According to DLPNO-CCSD(T)/CBS//B3LYP-D4 plus ωB97M-V/SMD solvation, cleavage of the Si-C bond in SiF$_{3}$-C$_{2}$H$_{5}$ by aqueous HF$_{2}$⁻, a cluster model for as-deposited and plasma-treated low-k dielectrics (3 further explicit waters, etchant at 1 mol/L, associative path) (remark: this method missed its lab check; the change with temperature is unreliable) has a log10 of the Eyring rate per bond in s⁻¹ (80 °C, 1 mol/L of etchant) of -7.1.
At the LC-ωPBE-D3(BJ)/SMD//B3LYP-D4 level, the aqueous Cd(OH)(H$_{2}$O)$_{2}$-SH + H$_{3}$PO$_{4}$ reaction (Cd–S cleavage, CdS cluster model) (3 further explicit waters, etchant at 1 mol/L, direct path with no adduct) (remark: this method missed its lab check; the change with temperature is unreliable; the metal has fewer neighbors than in many solids, so may react far more easily than its film; the metal may hold too few waters; ωB97M-V's barriers on metals are below measured ones) shows a log10 of the Eyring rate per bond in s⁻¹ (80 °C, 1 mol/L of etchant) of 5.4 and a log10 of the Eyring rate per bond in s⁻¹ (160 °C, 1 mol/L of etchant) of 7.1.
According to ωB97M-V/C-PCM//B3LYP-D4, the aqueous cleavage of the Si-O bond of SiH(GeH3)2-OH (a cluster model of SiGe) by HF with H3O⁺ (3 further explicit waters, etchant at 1 mol/L, its parts already together, associative path) (remark: this method missed its lab check; the change with temperature is unreliable) has a log10 of the Eyring rate per bond in s⁻¹ (80 °C, 1 mol/L of preassociated etchant) of 4.4.
At the r²SCAN-D4/SMD//B3LYP-D4 level, the oxidative attack of H$_{2}$SO$_{5}$ on the Si–Ge bond of the Si(GeH$_{3}$)$_{3}$–GeH$_{3}$ cluster model of SiGe in water (3 further explicit waters, etchant at 1 mol/L, its parts already together, one-step oxidation) (remark: this method missed its lab check; the change with temperature is unreliable; ωB97M-V's barriers for Ge and SiGe are far above those from measured etch rates) shows a log10 of the Eyring rate per bond in s⁻¹ (80 °C, 1 mol/L of preassociated etchant) of -1.3 and a log10 of the Eyring rate per bond in s⁻¹ (130 °C, 1 mol/L of preassociated etchant) of -0.6.
According to LC-ωPBE-D3(BJ)/SMD//B3LYP-D4, Ge-Ge bond cleavage by F⁻ in the germanium cluster model Ge(GeH$_{3}$)(OH)$_{2}$-GeH$_{3}$ in water (4 further explicit waters, etchant at 1 mol/L, associative path) (remark: this method missed its lab check; the change with temperature is unreliable; ωB97M-V's barriers for Ge and SiGe are far above those from measured etch rates) has a log10 of the Eyring rate per bond in s⁻¹ (80 °C, 1 mol/L of etchant) of -7.4.
At the ωB97M-V/C-PCM//B3LYP-D4 level, the aqueous cleavage of the Si-Si bond of SiH(SiH3)2-SiH3 (a cluster model of silicon) by HF (1 further explicit water, etchant at 1 mol/L, associative path) (remark: this method missed its lab check; the change with temperature is unreliable) shows a log10 of the Eyring rate per bond in s⁻¹ (80 °C, 1 mol/L of etchant) of -16.0.
According to ωB97M-V/C-PCM//B3LYP-D4, wet-etch cleavage of the Si-C bond of SiF$_{3}$-CH$_{2}$F by F⁻ in water (cluster stand-in for an as-deposited or plasma-exposed low-k film) (3 further explicit waters, etchant at 1 mol/L, associative path) (remark: this method missed its lab check; the change with temperature is unreliable) has a log10 of the Eyring rate per bond in s⁻¹ (80 °C, 1 mol/L of etchant) of -4.3.
At the PBE0-D3(BJ)/SMD//B3LYP-D4 level, the aqueous cleavage of the Si-Si bond of SiHF-Si on an edge of a ten-atom silicon cage capped with H, as on a (100) face (a cluster model of silicon), by HF with H$_{3}$O⁺ (3 further explicit waters, etchant at 1 mol/L, its parts already together, associative path) (remark: this method missed its lab check; the change with temperature is unreliable; B3LYP-D4 and ωB97M-V disagree, so the saddle may be misplaced) shows a log10 of the Eyring rate per bond in s⁻¹ (80 °C, 1 mol/L of preassociated etchant) of -4.7.
At the ωB97M-V/C-PCM//B3LYP-D4 level, the aqueous-phase H$_{3}$O⁺-promoted hydrolysis of the Si–O linkage in a Si(NH$_{2}$)(OH)$_{2}$-OSiH$_{3}$ cluster representing silicon oxynitride (3 further explicit waters, etchant at 1 mol/L, associative path) (remark: this method missed its lab check; probably overstates the barrier, as another protonated group would leave first) shows a log10 of the Eyring rate per bond in s⁻¹ (25 °C, 1 mol/L of etchant) of 7.7.
According to PBE0-D3(BJ)/SMD//B3LYP-D4, cleavage of the Si-C bond in SiF$_{3}$-CH$_{2}$Cl by aqueous OH⁻, a cluster model for as-deposited and plasma-treated low-k dielectrics (3 further explicit waters, etchant at 1 mol/L, associative path) (remark: this method missed its lab check; the change with temperature is unreliable) has a log10 of the Eyring rate per bond in s⁻¹ (80 °C, 1 mol/L of etchant) of -5.6.
At the ωB97M-V/C-PCM//B3LYP-D4 level, the aqueous oxidation of the Ge-Ge bond of Ge(GeH3)2(OH)-GeH3 (a cluster model of germanium) by H2O2 with HF (3 further explicit waters, etchant at 1 mol/L, its parts already together, multistep oxidation) (remark: this method missed its lab check; the change with temperature is unreliable; ωB97M-V's barriers for Ge and SiGe are far above those from measured etch rates) shows a log10 of the Eyring rate per bond in s⁻¹ (80 °C, 1 mol/L of preassociated etchant) of -10.4.
At the PBE0-D3(BJ)/SMD//B3LYP-D4 level, the wet-etch step in which F⁻ cleaves the Si-O bond of Si(CH$_{2}$OH)(OH)$_{2}$-OSiH$_{3}$, a cluster representing a low-κ film or a silane monolayer, in aqueous solution (3 further explicit waters, etchant at 1 mol/L, associative path) (remark: this method missed its lab check; the change with temperature is unreliable) shows a log10 of the Eyring rate per bond in s⁻¹ (80 °C, 1 mol/L of etchant) of 3.3.